DFT results

formula, space group, case, lab value, functional, result
chalcopyrite AlCuSe2, -, -, -, PBEsol, minimum optical phonon frequency ω_min at the Γ point (imaginary modes negative) 61.21 cm-1; isotropic average of the lattice thermal conductivity tensor at room temperature 6.580 W/(m·K); κ_L perpendicular to c at room temperature 6.617 W/(m·K); average lattice thermal conductivity of the isotopically pure crystal at room temperature 6.660 W/(m·K)
MgCa3O4, P-43m, -, -, GAM, minimum optical phonon frequency ω_min at the Γ point (imaginary modes negative) 187.5 cm-1
KSe, Cmce, -, -, r2SCAN, minimum optical phonon frequency ω_min at the Γ point (imaginary modes negative) 48.41 cm-1; ε_∞ (isotropic average) 3.377; mean long-wavelength refractive index 1.838
Y2Pt3NiAl2, P3m1, -, -, PBEsol, minimum optical phonon frequency ω_min at the Γ point (imaginary modes negative) 68.72 cm-1; phonon-limited basal-plane resistivity at room temperature 17.41 μΩ·cm; phonon resistivity ρ_ph parallel to c at room temperature 31.03 μΩ·cm; dimensionless electron–phonon coupling λ_el-ph 0.361; electron mean free path at room temperature 7.579 nm
CrCu2S4, I-42m, P = 8 GPa, -, r2SCAN+rVV10, minimum optical phonon frequency ω_min at the Γ point (imaginary modes negative) 100.4 cm-1
Ta2Co3Cu, R-3m, +4.5% shear strain between [0001] and [1-100], -, r2SCAN, minimum optical phonon frequency ω_min at the Γ point (imaginary modes negative) -76.57 cm-1
Cs2ZnCl4, I4/mmm, -, "Cs2ZnCl4 (Pnma): refractive index 1.59 (at 589 nm, middle principal value)", r2SCAN+D3(BJ)-ATM, minimum optical phonon frequency ω_min at the Γ point (imaginary modes negative) 16.75 cm-1; ε_∞ (isotropic average) 2.869; mean long-wavelength refractive index 1.694; birefringence (n_e − n_o) -0.038
F3MoO3Rb3, R3, -, F3MoO3Rb3 (phase not stated): refractive index 1.583 (at 589 nm), r2SCAN, minimum optical phonon frequency ω_min at the Γ point (imaginary modes negative) 59.65 cm-1; ε_∞ (isotropic average) 2.446; mean long-wavelength refractive index 1.564; birefringence (n_e − n_o) -0.064
Rb2TaNbO6, Imm2, on the lattice of K2TaNbO6, -, PBEsol, minimum optical phonon frequency ω_min at the Γ point (imaginary modes negative) 17.52 cm-1; ε_∞ (isotropic average) 5.825; mean long-wavelength refractive index 2.413
C49-Si2Ti, -, "uniaxial strain ∥ [001]: +4.5%, transverse dimensions constant", -, PBEsol, minimum optical phonon frequency ω_min at the Γ point (imaginary modes negative) 182.3 cm-1
As2Ga5N3, R3m, (10-10)-plane biaxial strain: +2%, -, PBEsol, minimum optical phonon frequency ω_min at the Γ point (imaginary modes negative) 45.18 cm-1
BGa3Sb4, P-4m2, -, -, LDA, minimum optical phonon frequency ω_min at the Γ point (imaginary modes negative) 45.42 cm-1
Ir2ZnZr, P4/mmm, -, -, r2SCAN, minimum optical phonon frequency ω_min at the Γ point (imaginary modes negative) 121.4 cm-1
CaAg2Se2, P-3m1, -, -, PBEsol, minimum optical phonon frequency ω_min at the Γ point (imaginary modes negative) 65.12 cm-1
SrPtSn2Si, I4mm, on the lattice of BaPtSn2Si, -, PET-OMat-S (machine-learned potential), minimum optical phonon frequency ω_min at the Γ point (imaginary modes negative) 67.52 cm-1
Co4Si4TaZr, Cmmm, "+1.6% equibiaxial strain in (001), other strain components zero", -, PBEsol, minimum optical phonon frequency ω_min at the Γ point (imaginary modes negative) 98.28 cm-1
BeMgSe4Zn2, P3m1, -, -, r2SCAN, minimum optical phonon frequency ω_min at the Γ point (imaginary modes negative) 43.71 cm-1; ε_∞ (isotropic average) 5.554; mean long-wavelength refractive index 2.357; birefringence (n_e − n_o) 0.008
I2K4O, I4/mmm, -, -, PBEsol, minimum optical phonon frequency ω_min at the Γ point (imaginary modes negative) 41.21 cm-1; ε_∞ (isotropic average) 3.059; mean long-wavelength refractive index 1.749
SSe2Sr3, P-3m1, -, -, PBEsol, minimum optical phonon frequency ω_min at the Γ point (imaginary modes negative) 80.42 cm-1; ε_∞ (isotropic average) 5.241; mean linear thermal expansivity at room temperature 13.99 10⁻⁶/K; in-plane (⊥ c) coefficient of linear thermal expansion at room temperature 14.03 10⁻⁶/K; c-axis coefficient of thermal expansion (CTE) at room temperature 13.91 10⁻⁶/K; average Grüneisen parameter at room temperature 1.443
Al3AsNP, P3m1, +2% uniaxial strain parallel to [1-100], -, r2SCAN, minimum optical phonon frequency ω_min at the Γ point (imaginary modes negative) 52.83 cm-1
CaIInO2, C2/m, -, -, PBEsol, minimum optical phonon frequency ω_min at the Γ point (imaginary modes negative) 45.29 cm-1; ε_∞ (isotropic average) 4.518; mean long-wavelength refractive index 2.126
ordered GeS0.5Te0.5, Cm, -, -, PBEsol, minimum optical phonon frequency ω_min at the Γ point (imaginary modes negative) 59.77 cm-1; isotropic average of the lattice thermal conductivity tensor at room temperature 1.525 W/(m·K); average lattice thermal conductivity of the isotopically pure crystal at room temperature 1.536 W/(m·K)
CoITe, Pmmn, +0.8% uniaxial strain parallel to [100], -, LDA, minimum optical phonon frequency ω_min at the Γ point (imaginary modes negative) 55.93 cm-1
AsNa3Sb2Sr3, P-62m, P = 4.5 GPa, -, r2SCAN, minimum optical phonon frequency ω_min at the Γ point (imaginary modes negative) 97.18 cm-1; ε_∞ (isotropic average) 7.698; mean long-wavelength refractive index 2.775